DFT results

When a free-standing (100) film of 6 cation layers cut from antipolar orthorhombic (Pbca) ZrO2 (indexed on a 10.1 × 5.3 × 5.1 Å cell, at -3% biaxial strain, bare) is calculated with HSE06 on r2SCAN+rVV10 geometries (remark: not checked against measurements; the k-mesh can miss a band edge), the ionisation energy (mean of both faces) is 8.41 eV, the electron affinity (mean of both faces) is 3.35 eV and the calculated band gap (counting any surface states) is 5.05 eV. We ran r2SCAN+rVV10 on a vacuum-separated HfO$_2$ (011) slab containing 4 cation planes and constructed from the non-centrosymmetric orthorhombic structure (space group Pca2_1) (polarization along c, 1 F⁻ adsorbed on the positive surface and 1 O replaced by F on the negative surface per 37 Å² cell) (remark: the same calculation in HSE06 missed its lab check; the k-mesh can miss a band edge) and found that its ionisation energy (from the bulk band edge, polarization's positive face) is 8.64 eV and its ionisation energy (from the bulk band edge, polarization's negative face) is 6.75 eV. We ran HSE06 on r2SCAN+rVV10 geometries on a free-standing (100) film of 6 cation layers cut from antipolar orthorhombic (Pbca) Hf0.5Zr0.5O2 (indexed on a 10.0 × 5.2 × 5.1 Å cell, Hf and Zr in alternate planes, with 1 H2O taken up on each face per 27 Å² cell) (remark: this method missed its lab check; sensitive to the arrangement of H; the k-mesh can miss a band edge) and found that its ionisation energy (from the bulk band edge, mean of both faces) is 7.76 eV. When a free-standing slab model of the anatase (I41/amd) TiO$_2$ (001) surface containing 2 cation layers (no adsorbates) is calculated with one-shot HSE06 on r2SCAN+rVV10 orbitals and geometries (remark: not checked against measurements; the k-mesh can miss a band edge), the ionisation energy (mean of both faces) is 7.67 eV.